First-principles data

| Formula | Case | Functional | Remark | Result |
|---|---|---|---|---|
| a-InGaZnO4 | O atom (neighbours Zn at 1.95 Å (which has 5 O), In at 2.07 Å (5 O), In at 2.08 Å (6 O)), quenched sample no. 7, free of defects, convolved with a 1 eV broadening function, energies calibrated on the observed peak of ZnO | r²SCAN with half a core hole | not checked against measurements; a learned potential made the glass | maximum cross-section σ_max of the 1st of 5 O K-edge absorption peaks 0.81 Mb; X-ray absorption cross-section σ at the 2nd of 5 O K-edge peaks 0.84 Mb; O K-edge XANES peak cross-section (peak 3 of 5) 0.92 Mb; maximum cross-section of the 4th of 5 peaks in the O K-edge absorption spectrum 0.78 Mb; maximum cross-section of the 5th of 5 peaks in the O K-edge absorption spectrum 0.42 Mb |
| amorphous indium gallium zinc oxide with an atomic ratio of In:Ga:Zn = 5:1:6 | O atom (neighbours Zn at 1.97 Å (which has 4 O), Zn at 2.06 Å (5 O), In at 2.09 Å (6 O)), quenched sample no. 3, free of defects, convolved with a 1 eV broadening function, energies calibrated on the observed peak of ZnO | r²SCAN with a full core hole | not checked against measurements; a learned potential made the glass | maximum cross-section σ_max of the 1st of 5 O K-edge absorption peaks 0.88 Mb; X-ray absorption cross-section σ at the 2nd of 5 O K-edge peaks 0.96 Mb; O K-edge XANES peak cross-section (peak 3 of 5) 0.64 Mb; maximum cross-section of the 4th of 5 peaks in the O K-edge absorption spectrum 0.45 Mb; maximum cross-section of the 5th of 5 peaks in the O K-edge absorption spectrum 0.38 Mb |
| amorphous In-Ga mixed oxide with a molar In-to-Ga ratio of 1:1 | O atom (neighbours Ga at 1.89 Å (which has 4 O), In at 2.08 Å (4 O), In at 2.18 Å (5 O); 2.12 Å from the defect) at an O vacancy (charge +2; the missing O was bonded to 2 In and 1 Ga; nearest metals In at 2.2 Å, In at 2.4 Å, Ga at 2.8 Å, Ga at 3.1 Å and Ga at 3.4 Å), spectral broadening 1 eV, measured ZnO peak used as the energy calibration standard | r²SCAN with a full core hole | not checked against measurements; a learned potential made the glass; includes a lasting rearrangement of the glass | maximum cross-section σ_max of the 1st of 4 O K-edge absorption peaks 0.94 Mb; X-ray absorption cross-section σ at the 2nd of 4 O K-edge peaks 0.70 Mb; O K-edge XANES peak cross-section (peak 3 of 4) 0.58 Mb; maximum cross-section of the 4th of 4 peaks in the O K-edge absorption spectrum 0.46 Mb |
| amorphous indium gallium zinc oxide with an atomic ratio of In:Ga:Zn = 2:1:1 | O atom (neighbours Zn at 1.83 Å (which has 3 O), In at 2.06 Å (5 O), In at 2.17 Å (6 O)), quenched sample no. 1, free of defects, convolved with a 1 eV broadening function, energies calibrated on the observed peak of ZnO | r²SCAN with half a core hole | not checked against measurements; a learned potential made the glass | maximum cross-section σ_max of the 1st of 3 O K-edge absorption peaks 1.45 Mb; X-ray absorption cross-section σ at the 2nd of 3 O K-edge peaks 0.71 Mb; O K-edge XANES peak cross-section (peak 3 of 3) 0.70 Mb |
| amorphous In-Ga-Zn oxide (In:Ga:Zn = 1:2:1) | O atom (neighbours Ga at 1.83 Å (which has 4 O), Ga at 1.90 Å (4 O), Zn at 2.08 Å (4 O); 2.48 Å from the defect) at an O vacancy (charge +2; the missing O was bonded to 1 In, 2 Ga and 1 Zn; nearest metals Ga at 2.4 Å, Zn at 2.5 Å, In at 2.5 Å, Ga at 2.8 Å and Ga at 3.6 Å), 1 eV broadening, energy scale calibrated to ZnO's measured peak | r²SCAN with half a core hole | not checked against measurements; a learned potential made the glass | maximum cross-section σ_max of the 1st of 2 O K-edge absorption peaks 1.31 Mb; X-ray absorption cross-section σ at the 2nd of 2 O K-edge peaks 0.41 Mb |
| amorphous In-Ga mixed oxide with a molar In-to-Ga ratio of 3:1 | O atom (of a hydroxyl; neighbours In at 2.13 Å (which has 6 O), Ga at 2.20 Å (5 O), In at 2.25 Å (5 O); H at 0.972 Å; 0.97 Å from the defect) at interstitial H (charge +1; as a hydroxyl; nearest metals In at 2.8 Å, Ga at 2.9 Å, In at 2.9 Å, In at 3.1 Å and In at 3.1 Å), spectral broadening 1 eV, measured ZnO peak used as the energy calibration standard | LAK with a full core hole on r²SCAN geometries | not checked against measurements; a learned potential made the glass; includes a lasting rearrangement of the glass | maximum cross-section σ_max of the 1st of 3 O K-edge absorption peaks 1.68 Mb; X-ray absorption cross-section σ at the 2nd of 3 O K-edge peaks 0.83 Mb; O K-edge XANES peak cross-section (peak 3 of 3) 0.61 Mb |
| amorphous indium gallium zinc oxide with an atomic ratio of In:Ga:Zn = 4:2:3 | mean spectrum of 8 random O atoms, quenched sample no. 3, free of defects, convolved with a 1 eV broadening function, energies calibrated on the observed peak of ZnO | r²SCAN with half a core hole | not checked against measurements; a learned potential made the glass | maximum cross-section σ_max of the 1st of 2 O K-edge absorption peaks 0.93 Mb; X-ray absorption cross-section σ at the 2nd of 2 O K-edge peaks 1.00 Mb |
| amorphous indium gallium zinc oxide with an atomic ratio of In:Ga:Zn = 3:1:1 | O atom (neighbours Zn at 1.94 Å (which has 4 O), In at 2.01 Å (5 O), In at 2.10 Å (6 O), Zn at 2.19 Å (4 O); 2.2 Å from the defect) at an O vacancy (charge +2; the missing O was bonded to 2 In, 1 Ga and 1 Zn; nearest metals Zn at 2.1 Å, In at 2.4 Å, Ga at 2.5 Å, In at 2.7 Å and Zn at 3.3 Å), spectral broadening 1 eV, measured ZnO peak used as the energy calibration standard | LAK with a full core hole on r²SCAN geometries | not checked against measurements; a learned potential made the glass; includes a lasting rearrangement of the glass | maximum cross-section σ_max of the 1st of 4 O K-edge absorption peaks 0.91 Mb; X-ray absorption cross-section σ at the 2nd of 4 O K-edge peaks 0.75 Mb; O K-edge XANES peak cross-section (peak 3 of 4) 0.64 Mb; maximum cross-section of the 4th of 4 peaks in the O K-edge absorption spectrum 0.40 Mb |
| amorphous indium gallium zinc oxide with an atomic ratio of In:Ga:Zn = 5:1:3 | O atom (neighbours Zn at 1.94 Å (which has 4 O), In at 2.19 Å (6 O), In at 2.22 Å (6 O), In at 2.22 Å (6 O)), quenched sample no. 3, free of defects, convolved with a 1 eV broadening function, energies calibrated on the observed peak of ZnO | LAK with a full core hole on r²SCAN geometries | not checked against measurements; a learned potential made the glass | maximum cross-section σ_max of the 1st of 3 O K-edge absorption peaks 0.75 Mb; X-ray absorption cross-section σ at the 2nd of 3 O K-edge peaks 0.86 Mb; O K-edge XANES peak cross-section (peak 3 of 3) 0.70 Mb |
| amorphous indium gallium zinc oxide with an atomic ratio of In:Ga:Zn = 1:1:4 | O atom (neighbours Ga at 1.89 Å (which has 4 O), Zn at 1.96 Å (4 O), Zn at 2.04 Å (4 O), Zn at 2.09 Å (5 O); 2.46 Å from the defect) at an O vacancy (charge +2; the missing O was bonded to 1 In and 3 Zn; nearest metals Zn at 2.0 Å, Zn at 2.3 Å, In at 2.4 Å, Zn at 2.6 Å and Zn at 3.3 Å), spectral broadening 1 eV, measured ZnO peak used as the energy calibration standard | r²SCAN with half a core hole | not checked against measurements; a learned potential made the glass | maximum cross-section σ_max of the 1st of 2 O K-edge absorption peaks 1.44 Mb; X-ray absorption cross-section σ at the 2nd of 2 O K-edge peaks 0.47 Mb |
| amorphous In2O3 | O atom (of a hydroxyl; neighbours In at 2.23 Å (which has 6 O), In at 2.32 Å (6 O), In at 2.33 Å (6 O); H at 0.970 Å; 0.97 Å from the defect) at interstitial H (charge +1; as a hydroxyl; nearest metals In at 2.5 Å, In at 2.6 Å, In at 2.7 Å, In at 2.8 Å and In at 3.0 Å), 1 eV broadening, energy scale calibrated to ZnO's measured peak | r²SCAN with half a core hole | not checked against measurements; a learned potential made the glass | maximum cross-section σ_max of the 1st of 3 O K-edge absorption peaks 1.15 Mb; X-ray absorption cross-section σ at the 2nd of 3 O K-edge peaks 1.28 Mb; O K-edge XANES peak cross-section (peak 3 of 3) 0.48 Mb |
| amorphous In-Ga-Zn oxide (In:Ga:Zn = 3:1:2) | O atom (of a hydroxyl; neighbours Zn at 2.02 Å (which has 4 O), In at 2.13 Å (5 O), In at 2.38 Å (5 O); H at 0.970 Å; 0.97 Å from the defect) at interstitial H (charge +1; as a hydroxyl; nearest metals Zn at 2.5 Å, In at 2.5 Å, Zn at 2.7 Å, In at 2.8 Å and Ga at 3.5 Å), 1 eV broadening, energy scale calibrated to ZnO's measured peak | LAK with a full core hole on r²SCAN geometries | not checked against measurements; a learned potential made the glass; includes a lasting rearrangement of the glass | maximum cross-section σ_max of the 1st of 3 O K-edge absorption peaks 1.77 Mb; X-ray absorption cross-section σ at the 2nd of 3 O K-edge peaks 0.56 Mb; O K-edge XANES peak cross-section (peak 3 of 3) 0.62 Mb |
| amorphous indium gallium zinc oxide with an atomic ratio of In:Ga:Zn = 1:1:2 | O atom (neighbours Zn at 1.87 Å (which has 4 O), Zn at 1.92 Å (4 O), In at 2.12 Å (5 O); 3.22 Å from the defect) at an O vacancy (charge +2; the missing O was bonded to 1 In, 1 Ga and 2 Zn; nearest metals Zn at 2.4 Å, Zn at 2.4 Å, Ga at 2.6 Å, Zn at 3.3 Å and Ga at 3.4 Å), spectral broadening 1 eV, measured ZnO peak used as the energy calibration standard | LAK with a full core hole on r²SCAN geometries | not checked against measurements; a learned potential made the glass; includes a lasting rearrangement of the glass | maximum cross-section σ_max of the 1st of 2 O K-edge absorption peaks 0.82 Mb; X-ray absorption cross-section σ at the 2nd of 2 O K-edge peaks 0.64 Mb |
| amorphous indium gallium zinc oxide with an atomic ratio of In:Ga:Zn = 1:3:6 | O atom (neighbours Ga at 1.83 Å (which has 4 O), Zn at 1.95 Å (4 O), Zn at 1.95 Å (4 O)), quenched sample no. 3, free of defects, convolved with a 1 eV broadening function, energies calibrated on the observed peak of ZnO | r²SCAN with a full core hole | not checked against measurements; a learned potential made the glass | maximum cross-section σ_max of the 1st of 3 O K-edge absorption peaks 0.99 Mb; X-ray absorption cross-section σ at the 2nd of 3 O K-edge peaks 1.06 Mb; O K-edge XANES peak cross-section (peak 3 of 3) 0.48 Mb |
| amorphous indium gallium zinc oxide with an atomic ratio of In:Ga:Zn = 2:2:1 | mean spectrum of 8 random O atoms, quenched sample no. 4, free of defects, convolved with a 1 eV broadening function, energies calibrated on the observed peak of ZnO | r²SCAN with a full core hole | not checked against measurements; a learned potential made the glass | maximum cross section σ_max of the sole O K-edge absorption peak 0.97 Mb |
| amorphous In-Zn mixed oxide with a molar In-to-Zn ratio of 1:3 | O atom (neighbours Zn at 1.92 Å (which has 4 O), In at 2.23 Å (6 O), In at 2.24 Å (5 O), In at 2.38 Å (6 O)), quenched sample no. 2, free of defects, convolved with a 1 eV broadening function, energies calibrated on the observed peak of ZnO | LAK with a full core hole on r²SCAN geometries | not checked against measurements; a learned potential made the glass | maximum cross-section σ_max of the 1st of 2 O K-edge absorption peaks 1.08 Mb; X-ray absorption cross-section σ at the 2nd of 2 O K-edge peaks 0.78 Mb |
| amorphous In-Zn mixed oxide with a molar In-to-Zn ratio of 1:1 | O atom (neighbours Zn at 1.87 Å (which has 4 O), Zn at 2.00 Å (4 O), In at 2.23 Å (5 O), In at 2.40 Å (6 O)), quenched sample no. 1, free of defects, convolved with a 1 eV broadening function, energies calibrated on the observed peak of ZnO | r²SCAN with half a core hole | not checked against measurements; a learned potential made the glass | maximum cross-section σ_max of the 1st of 3 O K-edge absorption peaks 0.93 Mb; X-ray absorption cross-section σ at the 2nd of 3 O K-edge peaks 1.03 Mb; O K-edge XANES peak cross-section (peak 3 of 3) 0.55 Mb |
| amorphous indium gallium zinc oxide with an atomic ratio of In:Ga:Zn = 10:1:1 | O atom (of a hydroxyl; neighbours In at 2.13 Å (which has 6 O), In at 2.25 Å (6 O), In at 2.34 Å (6 O); H at 1.008 Å; 1.01 Å from the defect) at interstitial H (charge +1; as a hydroxyl; nearest metals Zn at 2.2 Å, In at 2.6 Å, In at 2.7 Å, In at 2.8 Å and In at 2.9 Å), spectral broadening 1 eV, measured ZnO peak used as the energy calibration standard | r²SCAN with half a core hole | not checked against measurements; a learned potential made the glass | maximum cross-section σ_max of the 1st of 2 O K-edge absorption peaks 0.92 Mb; X-ray absorption cross-section σ at the 2nd of 2 O K-edge peaks 1.19 Mb |
| amorphous In-Ga-Zn oxide (In:Ga:Zn = 2:1:2) | O atom (neighbours In at 2.11 Å (which has 5 O), In at 2.18 Å (6 O), In at 2.18 Å (6 O), In at 2.46 Å (6 O)), defect-free, quenched sample 2, 1 eV broadening, energy scale calibrated to ZnO's measured peak | LAK with a full core hole on r²SCAN geometries | not checked against measurements; a learned potential made the glass | maximum cross-section σ_max of the 1st of 3 O K-edge absorption peaks 1.25 Mb; X-ray absorption cross-section σ at the 2nd of 3 O K-edge peaks 0.78 Mb; O K-edge XANES peak cross-section (peak 3 of 3) 0.57 Mb |
| amorphous indium gallium zinc oxide with an atomic ratio of In:Ga:Zn = 1:3:2 | O atom (neighbours Zn at 2.00 Å (which has 5 O), Ga at 2.00 Å (5 O), Zn at 2.01 Å (4 O), Zn at 2.04 Å (5 O)), defect-free, quenched sample 4, rearranged to a lower-energy structure, broadened by 1 eV, energy axis aligned to the experimental ZnO peak | r²SCAN with a full core hole | not checked against measurements; a learned potential made the glass | maximum cross-section σ_max of the 1st of 4 O K-edge absorption peaks 0.99 Mb; X-ray absorption cross-section σ at the 2nd of 4 O K-edge peaks 0.80 Mb; O K-edge XANES peak cross-section (peak 3 of 4) 0.97 Mb; maximum cross-section of the 4th of 4 peaks in the O K-edge absorption spectrum 0.31 Mb |